First-principles data

[rev-vdW-DF2] Rh3Si(101) slab (I4/mcm), 10.8 Å film: DOS within ~0.2 eV of EF = 0.962 states/eV per atom
[HSE06] Nb2RhCo2 (P4/mbm), (100) surface, 6.7 Å film (remark: doubtful): DOS within ~0.2 eV of EF = 0.663 states/eV per atom
[HSE06] V4Rh5, (100)-oriented slab, about 8 Å thick ({110} on the underlying cubic axes), with Ir for the outermost Rh: DOS within ~0.2 eV of EF = 0.693 states/eV per atom
[BEEF-vdW] HfPtPd2(100) slab (I4/mmm), 5.9 Å film: DOS within ~0.2 eV of EF = 0.521 states/eV per atom
[WC] NbIr2Cu, (100) film, about 8 Å thick ({110} on the underlying tetragonal axes): DOS within ~0.2 eV of EF = 0.876 states/eV per atom
[SOGGA] Hf2AlN (R-3m): DOS within ~0.2 eV of EF = 0.337 states/eV per atom, average Fermi velocity = 5.076 10⁵ m/s
[mBEEF] YZr3 (P63/mmc), (0001) surface, 10.4 Å film: DOS within ~0.2 eV of EF = 1.218 states/eV per atom
[r2SCAN] VHf3NbC5(010) slab (Imm2), 6.7 Å film: DOS within ~0.2 eV of EF = 0.281 states/eV per atom